Relaxed structures from a DFT study of In on Ge's site at the 30° Shockley partial in Ge (Fd-3m)

They can include metastable forms and reference structures, such as a clean host or a free molecule. Learned potentials proposed many of the starting structures, and made any amorphous part.

The defect in the dipole's cell (Ge575In, charge +1), relaxed in r2SCAN:
576
Lattice="21.4749 -19.7064 0.976 20.3655 19.7064 -0.8394 0 0 16.0607" pbc="T T T"
Ge 12.512 9.416 -0.336
Ge 28.771 10.252 -0.282
Ge 17.221 6.143 -0.165
Ge 26.493 6.964 -0.193
Ge 19.522 9.417 -0.152
Ge 26.47 9.415 -0.203
Ge 14.85 10.232 -0.215
Ge 21.841 10.232 -0.15
Ge 14.878 12.703 -0.188
Ge 21.942 2.86 -0.056
Ge 17.277 3.683 -0.095
Ge 24.246 3.684 -0.084
Ge 24.187 6.14 -0.141
Ge 19.543 6.956 -0.138
Ge 21.85 12.693 -0.118
Ge 17.216 13.516 -0.125
Ge 24.165 13.513 -0.149
Ge 24.207 15.972 -0.077
Ge 17.285 15.98 -0.039
Ge 19.622 16.805 -0.023
Ge 19.747 -0.417 0.086
Ge 15.199 0.401 0.073
Ge 22.047 0.402 0.062
Ge 12.932 -0.43 0.153
Ge 12.969 -2.902 0.287
Ge 26.901 -2.868 0.263
Ge 29.338 -6.983 0.427
In 31.693 -3.568 0.408
Ge 10.746 -6.302 0.46
Ge 31.669 -6.178 0.531
Ge 10.739 -3.895 0.457
Ge 8.409 -7.022 0.58
Ge 6.142 -2.894 0.697
Ge 34.147 -2.802 0.925
Ge 6.206 -0.409 0.873
Ge 3.948 0.429 0.976
Ge 41.296 -0.428 1.114
Ge 39.01 0.414 1.18
Ge 4.234 2.887 1.207
Ge 6.602 3.687 1.282
Ge 34.324 -0.375 1.378
Ge 6.649 6.154 1.371
Ge 34.567 3.763 1.504
Ge 34.587 6.203 1.546
Ge 8.998 6.938 1.583
Ge 32.263 2.98 1.722
Ge 13.711 6.132 1.746
Ge 29.959 7.009 1.673
Ge 29.943 9.449 1.694
Ge 11.357 10.246 1.659
Ge 9.598 -0.653 1.791
Ge 11.433 2.81 1.752
Ge 13.754 3.667 1.831
Ge 27.665 6.157 1.801
Ge 16.038 6.956 1.827
Ge 16.025 9.421 1.806
Ge 25.311 10.228 1.814
Ge 25.311 12.679 1.84
Ge 18.456 2.861 1.937
Ge 25.419 2.866 1.923
Ge 20.77 3.678 1.94
Ge 27.713 3.703 1.857
Ge 20.71 6.137 1.879
Ge 23.023 6.953 1.868
Ge 22.999 9.41 1.854
Ge 18.354 10.235 1.852
Ge 18.373 12.699 1.886
Ge 20.698 13.516 1.899
Ge 30.085 -0.39 2.037
Ge 25.558 0.407 2.015
Ge 20.757 15.977 1.98
Ge 23.077 16.807 1.953
Ge 16.286 -0.422 2.134
Ge 23.256 -0.417 2.059
Ge 11.747 0.383 2.134
Ge 18.586 0.405 2.091
Ge 18.767 -16.818 2.203
Ge 21.087 -15.988 2.177
Ge 21.07 -3.689 2.21
Ge 16.421 -2.879 2.227
Ge 23.382 -2.874 2.213
Ge 21.143 -13.527 2.256
Ge 16.529 -12.69 2.314
Ge 23.468 -12.709 2.269
Ge 16.529 -10.237 2.338
Ge 23.486 -10.245 2.302
Ge 18.841 -9.421 2.299
Ge 25.814 -9.432 2.346
Ge 18.818 -6.964 2.284
Ge 25.811 -6.964 2.325
Ge 14.173 -6.167 2.349
Ge 21.131 -6.148 2.272
Ge 14.127 -3.711 2.292
Ge 28.073 -3.668 2.342
Ge 28.139 -6.142 2.398
Ge 9.581 -3.009 2.431
Ge 32.257 0.619 2.356
Ge 30.495 -10.284 2.511
Ge 11.897 -9.461 2.459
Ge 11.881 -7.022 2.48
Ge 30.364 -2.8 2.459
Ge 32.842 -6.987 2.567
Ge 7.253 -6.218 2.607
Ge 7.276 -3.778 2.651
Ge 35.186 -6.169 2.783
Ge 7.578 0.377 2.8
Ge 35.288 -3.697 2.891
Ge 37.638 -2.903 2.974
Ge 2.834 -0.426 2.976
Ge 0.548 0.416 3.042
Ge 37.904 -0.44 3.187
Ge 35.657 0.425 3.301
Ge 7.801 2.823 3.272
Ge 35.71 2.901 3.466
Ge 10.176 6.077 3.626
Ge 33.432 7.01 3.573
Ge 10.172 3.582 3.687
Ge 31.102 3.879 3.692
Ge 31.095 6.287 3.692
Ge 12.514 6.923 3.732
Ge 12.519 9.403 3.688
Ge 28.788 10.236 3.731
Ge 26.504 6.969 3.818
Ge 26.476 9.421 3.811
Ge 14.851 10.235 3.804
Ge 14.869 12.71 3.829
Ge 14.948 2.851 3.883
Ge 28.862 2.909 3.872
Ge 17.27 3.676 3.922
Ge 24.254 3.682 3.928
Ge 17.214 6.138 3.852
Ge 24.198 6.14 3.872
Ge 19.537 6.954 3.878
Ge 19.521 9.416 3.862
Ge 21.841 10.233 3.864
Ge 21.858 12.695 3.895
Ge 17.212 13.513 3.899
Ge 24.175 13.515 3.864
Ge 24.228 15.976 3.932
Ge 28.904 0.445 4.001
Ge 21.95 2.862 3.957
Ge 17.294 15.975 4
Ge 19.621 16.806 4.008
Ge 19.794 -0.415 4.088
Ge 26.646 -0.413 4.077
Ge 15.073 0.398 4.122
Ge 22.094 0.405 4.063
Ge 22.223 -16.817 4.179
Ge 17.644 -15.974 4.234
Ge 24.561 -15.987 4.197
Ge 17.594 -3.697 4.234
Ge 19.897 -2.873 4.206
Ge 12.764 -0.456 4.231
Ge 17.679 -13.518 4.303
Ge 24.624 -13.524 4.281
Ge 19.992 -12.7 4.273
Ge 26.962 -12.713 4.343
Ge 19.999 -10.241 4.304
Ge 22.318 -9.426 4.306
Ge 15.347 -6.972 4.345
Ge 22.298 -6.966 4.29
Ge 17.654 -6.153 4.292
Ge 24.619 -6.153 4.315
Ge 24.543 -3.693 4.257
Ge 12.97 -2.904 4.308
Ge 26.85 -2.867 4.293
Ge 13.069 -10.264 4.435
Ge 26.991 -10.242 4.368
Ge 15.37 -9.424 4.355
Ge 29.341 -6.944 4.435
Ge 29.33 -9.429 4.488
Ge 10.699 -6.174 4.483
Ge 31.68 -6.09 4.527
Ge 10.682 -3.711 4.488
Ge 31.673 -3.588 4.48
Ge 8.405 -7.021 4.597
Ge 6.186 -2.924 4.703
Ge 6.403 -0.458 4.82
Ge 34.078 -2.859 4.874
Ge 4.1 0.409 4.941
Ge 32.316 0.63 4.925
Ge 41.235 -0.427 5.178
Ge 4.258 2.878 5.21
Ge 34.456 -0.426 5.264
Ge 38.949 0.415 5.256
Ge 6.617 3.681 5.276
Ge 6.66 6.152 5.375
Ge 34.586 3.779 5.488
Ge 32.292 2.983 5.6
Ge 34.593 6.215 5.558
Ge 9.005 6.941 5.591
Ge 29.955 7.015 5.738
Ge 29.943 9.453 5.736
Ge 11.349 10.27 5.656
Ge 11.403 2.791 5.783
Ge 13.702 6.115 5.77
Ge 27.657 6.169 5.829
Ge 16.032 6.946 5.844
Ge 16.025 9.414 5.821
Ge 25.309 10.226 5.828
Ge 30.265 -0.371 5.917
Ge 18.461 2.862 5.948
Ge 25.412 2.87 5.948
Ge 13.738 3.645 5.855
Ge 27.701 3.717 5.874
Ge 20.712 6.138 5.89
Ge 23.025 6.954 5.877
Ge 22.999 9.41 5.866
Ge 18.356 10.227 5.868
Ge 18.378 12.691 5.899
Ge 25.306 12.676 5.86
Ge 20.704 13.513 5.911
Ge 20.771 3.68 5.951
Ge 20.773 15.974 5.993
Ge 23.093 16.808 5.962
Ge 16.323 -0.424 6.098
Ge 23.224 -0.416 6.108
Ge 18.612 0.406 6.072
Ge 25.516 0.412 6.079
Ge 18.76 -16.817 6.229
Ge 21.082 -15.984 6.201
Ge 21.056 -3.69 6.233
Ge 16.424 -2.881 6.232
Ge 23.362 -2.873 6.24
Ge 21.14 -13.523 6.275
Ge 16.534 -12.684 6.324
Ge 23.465 -12.701 6.288
Ge 23.488 -10.238 6.317
Ge 18.841 -9.42 6.316
Ge 18.814 -6.964 6.304
Ge 25.812 -6.955 6.338
Ge 21.126 -6.149 6.291
Ge 14.132 -3.715 6.312
Ge 28.105 -3.658 6.324
Ge 11.575 0.356 6.256
Ge 16.53 -10.234 6.354
Ge 11.897 -9.464 6.447
Ge 25.818 -9.423 6.363
Ge 11.886 -7.027 6.443
Ge 14.179 -6.17 6.357
Ge 28.145 -6.132 6.413
Ge 30.444 -2.807 6.409
Ge 30.497 -10.279 6.524
Ge 32.836 -6.947 6.585
Ge 7.246 -6.223 6.628
Ge 9.55 -2.999 6.578
Ge 7.256 -3.786 6.699
Ge 35.181 -6.16 6.809
Ge 35.222 -3.687 6.909
Ge 2.905 -0.423 6.935
Ge 7.393 0.416 6.922
Ge 37.586 -2.89 6.976
Ge 0.618 0.418 7.015
Ge 37.745 -0.419 7.246
Ge 9.53 -0.647 7.253
Ge 7.766 2.848 7.305
Ge 35.44 0.444 7.368
Ge 35.657 2.912 7.484
Ge 10.167 6.085 7.644
Ge 33.433 7.012 7.587
Ge 10.155 3.591 7.707
Ge 31.159 3.699 7.69
Ge 31.139 6.162 7.698
Ge 12.506 6.937 7.742
Ge 12.512 9.422 7.693
Ge 28.771 10.254 7.747
Ge 26.488 6.973 7.837
Ge 26.468 9.421 7.828
Ge 14.851 10.234 7.815
Ge 14.876 12.706 7.843
Ge 29.078 0.445 7.941
Ge 14.965 2.845 7.894
Ge 28.868 2.895 7.869
Ge 17.278 3.682 7.935
Ge 24.241 3.687 7.945
Ge 17.223 6.142 7.866
Ge 24.185 6.143 7.889
Ge 19.544 6.954 7.893
Ge 19.524 9.415 7.879
Ge 21.843 10.231 7.88
Ge 21.852 12.691 7.913
Ge 17.216 13.514 7.905
Ge 24.167 13.513 7.882
Ge 21.938 2.862 7.974
Ge 17.28 15.978 7.991
Ge 24.215 15.971 7.953
Ge 19.62 16.806 8.007
Ge 19.742 -0.416 8.115
Ge 26.768 -0.41 8.055
Ge 15.2 0.397 8.103
Ge 22.04 0.405 8.091
Ge 22.24 -16.816 8.188
Ge 24.576 -15.988 8.201
Ge 19.878 -2.873 8.225
Ge 12.933 -0.431 8.184
Ge 17.615 -15.985 8.254
Ge 17.665 -13.524 8.321
Ge 24.632 -13.525 8.289
Ge 19.983 -12.705 8.29
Ge 19.999 -10.243 8.32
Ge 22.319 -9.425 8.322
Ge 22.303 -6.963 8.304
Ge 17.641 -6.152 8.31
Ge 24.626 -6.149 8.33
Ge 17.578 -3.694 8.252
Ge 24.566 -3.686 8.257
Ge 12.969 -2.902 8.318
Ge 26.891 -2.865 8.293
Ge 26.971 -12.72 8.353
Ge 26.993 -10.246 8.382
Ge 15.362 -9.43 8.372
Ge 15.334 -6.977 8.363
Ge 13.051 -10.246 8.452
Ge 29.33 -9.43 8.504
Ge 29.333 -6.944 8.456
Ge 10.747 -6.302 8.49
Ge 10.739 -3.895 8.487
Ge 31.667 -3.594 8.491
Ge 8.409 -7.021 8.61
Ge 31.669 -6.092 8.558
Ge 6.148 -2.894 8.727
Ge 34.041 -2.84 8.92
Ge 6.208 -0.409 8.903
Ge 3.951 0.431 9.007
Ge 41.295 -0.427 9.145
Ge 39.008 0.414 9.212
Ge 4.237 2.889 9.237
Ge 6.604 3.69 9.311
Ge 34.264 -0.391 9.389
Ge 6.651 6.158 9.401
Ge 34.565 3.765 9.534
Ge 34.586 6.206 9.577
Ge 8.999 6.942 9.611
Ge 32.258 2.997 9.749
Ge 29.958 7.012 9.702
Ge 29.943 9.451 9.724
Ge 11.349 10.268 9.674
Ge 9.6 -0.654 9.822
Ge 11.434 2.808 9.782
Ge 13.714 6.126 9.771
Ge 27.662 6.165 9.828
Ge 16.027 9.422 9.837
Ge 25.311 10.229 9.847
Ge 25.415 2.869 9.95
Ge 13.756 3.662 9.858
Ge 27.705 3.713 9.878
Ge 20.71 6.137 9.911
Ge 16.038 6.956 9.857
Ge 23.023 6.954 9.899
Ge 23 9.411 9.885
Ge 18.356 10.233 9.881
Ge 18.373 12.697 9.916
Ge 25.312 12.68 9.872
Ge 20.699 13.516 9.927
Ge 30.091 -0.393 10.038
Ge 25.548 0.411 10.04
Ge 18.456 2.861 9.968
Ge 20.768 3.678 9.972
Ge 20.765 15.976 10.003
Ge 23.083 16.807 9.979
Ge 23.248 -0.416 10.085
Ge 18.585 0.405 10.123
Ge 18.767 -16.818 10.233
Ge 21.088 -15.987 10.207
Ge 21.06 -3.69 10.236
Ge 23.369 -2.873 10.237
Ge 16.285 -0.423 10.165
Ge 11.748 0.382 10.164
Ge 21.143 -13.526 10.287
Ge 16.528 -12.689 10.344
Ge 23.468 -12.708 10.299
Ge 23.487 -10.244 10.332
Ge 18.84 -9.422 10.329
Ge 18.816 -6.965 10.314
Ge 21.129 -6.149 10.303
Ge 14.126 -3.711 10.324
Ge 28.084 -3.677 10.345
Ge 16.419 -2.879 10.26
Ge 16.528 -10.237 10.369
Ge 25.816 -9.431 10.378
Ge 25.804 -6.965 10.356
Ge 14.173 -6.166 10.38
Ge 28.133 -6.144 10.437
Ge 30.41 -2.823 10.411
Ge 32.241 0.642 10.39
Ge 30.495 -10.278 10.543
Ge 11.896 -9.459 10.489
Ge 11.881 -7.021 10.51
Ge 9.583 -3.01 10.462
Ge 32.839 -6.949 10.61
Ge 7.254 -6.218 10.638
Ge 7.279 -3.778 10.683
Ge 35.189 -6.167 10.818
Ge 7.58 0.377 10.83
Ge 35.233 -3.698 10.921
Ge 37.606 -2.901 10.983
Ge 2.835 -0.426 11.005
Ge 0.549 0.417 11.071
Ge 37.891 -0.441 11.213
Ge 35.629 0.393 11.323
Ge 7.802 2.823 11.301
Ge 35.698 2.88 11.49
Ge 33.431 7.012 11.602
Ge 10.172 3.582 11.715
Ge 31.1 3.885 11.723
Ge 10.176 6.078 11.654
Ge 31.093 6.291 11.722
Ge 12.515 6.921 11.749
Ge 12.521 9.399 11.699
Ge 26.505 6.968 11.85
Ge 26.476 9.42 11.843
Ge 14.85 10.238 11.832
Ge 28.788 10.236 11.763
Ge 14.948 2.851 11.913
Ge 28.86 2.91 11.88
Ge 17.214 6.138 11.882
Ge 24.198 6.14 11.903
Ge 19.537 6.954 11.909
Ge 19.521 9.416 11.893
Ge 21.841 10.233 11.895
Ge 14.867 12.714 11.869
Ge 21.857 12.695 11.925
Ge 17.211 13.515 11.926
Ge 24.175 13.515 11.895
Ge 28.887 0.45 11.996
Ge 21.95 2.862 11.988
Ge 17.27 3.676 11.953
Ge 24.254 3.682 11.96
Ge 17.293 15.978 12.006
Ge 24.228 15.976 11.962
Ge 19.622 16.805 12.021
Ge 19.794 -0.414 12.118
Ge 26.633 -0.413 12.097
Ge 22.094 0.405 12.094
Ge 22.224 -16.817 12.209
Ge 24.561 -15.987 12.227
Ge 19.897 -2.872 12.238
Ge 15.073 0.398 12.153
Ge 17.634 -15.983 12.263
Ge 17.674 -13.524 12.333
Ge 24.624 -13.524 12.311
Ge 19.988 -12.704 12.303
Ge 19.997 -10.243 12.334
Ge 22.317 -9.428 12.336
Ge 22.298 -6.968 12.32
Ge 17.654 -6.152 12.323
Ge 24.619 -6.155 12.348
Ge 17.594 -3.696 12.265
Ge 24.542 -3.695 12.264
Ge 12.97 -2.904 12.341
Ge 26.847 -2.866 12.299
Ge 12.765 -0.456 12.263
Ge 26.962 -12.713 12.374
Ge 26.991 -10.243 12.4
Ge 15.369 -9.424 12.386
Ge 15.347 -6.972 12.376
Ge 13.069 -10.262 12.465
Ge 29.329 -9.431 12.522
Ge 29.339 -6.946 12.473
Ge 10.7 -6.173 12.515
Ge 10.682 -3.71 12.521
Ge 31.661 -3.589 12.483
Ge 8.405 -7.022 12.629
Ge 31.676 -6.091 12.582
Ge 6.186 -2.925 12.733
Ge 6.403 -0.458 12.85
Ge 34.065 -2.867 12.933
Ge 4.1 0.407 12.97
Ge 32.299 0.634 12.958
Ge 41.231 -0.429 13.201
Ge 4.257 2.876 13.24
Ge 34.437 -0.43 13.304
Ge 38.943 0.413 13.282
Ge 6.617 3.678 13.306
Ge 6.659 6.148 13.405
Ge 34.585 3.777 13.513
Ge 32.29 2.985 13.632
Ge 34.593 6.213 13.585
Ge 9.003 6.936 13.62
Ge 11.359 10.243 13.671
Ge 11.402 2.792 13.813
Ge 13.7 6.119 13.796
Ge 29.955 7.013 13.771
Ge 29.943 9.452 13.767
Ge 30.222 -0.347 13.905
Ge 13.736 3.648 13.882
Ge 27.708 3.704 13.9
Ge 20.712 6.138 13.922
Ge 27.66 6.159 13.856
Ge 16.03 6.947 13.873
Ge 23.026 6.953 13.909
Ge 16.023 9.414 13.85
Ge 22.998 9.409 13.898
Ge 18.353 10.23 13.897
Ge 25.309 10.224 13.86
Ge 18.376 12.694 13.929
Ge 25.305 12.675 13.892
Ge 20.702 13.514 13.94
Ge 18.461 2.862 13.979
Ge 25.415 2.867 13.977
Ge 20.773 3.679 13.983
Ge 20.766 15.975 14.016
Ge 23.088 16.808 13.989
Ge 16.324 -0.423 14.13
Ge 23.228 -0.418 14.137
Ge 18.615 0.406 14.104
Ge 25.519 0.409 14.11
Ge 21.08 -15.986 14.229
Ge 18.757 -16.818 14.256
Ge 21.138 -13.525 14.305
Ge 23.463 -12.703 14.318
Ge 23.487 -10.239 14.347
Ge 18.842 -9.42 14.347
Ge 18.816 -6.964 14.334
Ge 21.129 -6.149 14.322
Ge 14.134 -3.714 14.344
Ge 21.067 -3.69 14.26
Ge 28.08 -3.652 14.322
Ge 16.426 -2.88 14.264
Ge 23.378 -2.875 14.263
Ge 30.37 -2.751 14.346
Ge 11.574 0.357 14.287
Ge 16.534 -12.685 14.353
Ge 16.53 -10.234 14.384
Ge 25.816 -9.426 14.396
Ge 25.817 -6.956 14.371
Ge 14.179 -6.17 14.388
Ge 11.897 -9.465 14.478
Ge 11.886 -7.027 14.474
Ge 28.149 -6.13 14.452
Ge 30.497 -10.285 14.557
Ge 32.839 -6.991 14.627
Ge 9.548 -2.999 14.61
Ge 7.245 -6.223 14.659
Ge 7.254 -3.786 14.731
Ge 35.175 -6.156 14.847
Ge 35.262 -3.678 14.96
Ge 37.614 -2.891 14.987
Ge 2.902 -0.424 14.964
Ge 0.613 0.414 15.042
Ge 7.392 0.415 14.953
Ge 9.529 -0.647 15.284
Ge 37.747 -0.421 15.272
Ge 7.765 2.847 15.335
Ge 35.445 0.456 15.396
Ge 35.661 2.92 15.508
Ge 33.435 7.009 15.617
Ge 10.153 3.591 15.738
Ge 31.161 3.694 15.726
Ge 10.166 6.084 15.674
Ge 31.141 6.158 15.731
Ge 12.506 6.934 15.773
Ge 14.963 2.85 15.925
Ge 28.871 2.886 15.903
Ge 29.083 0.438 15.979
Ge 26.772 -0.413 16.087
Ge 22.235 -16.821 16.217
Ge 24.57 -15.995 16.231
Ge 17.618 -15.982 16.282
Ge 24.625 -13.535 16.319
Ge 19.985 -12.704 16.32
Ge 20.001 -10.243 16.35
Ge 22.307 -6.963 16.335
Ge 17.643 -6.152 16.34
Ge 17.586 -3.693 16.282
Ge 24.576 -3.685 16.289
Ge 19.889 -2.874 16.254
Ge 17.667 -13.522 16.35
Ge 26.961 -12.735 16.383
Ge 26.981 -10.268 16.412
Ge 15.363 -9.43 16.402
Ge 22.32 -9.425 16.352
Ge 15.335 -6.978 16.394
Ge 24.63 -6.148 16.361
Ge 13.052 -10.248 16.482
Ge 29.309 -9.455 16.535
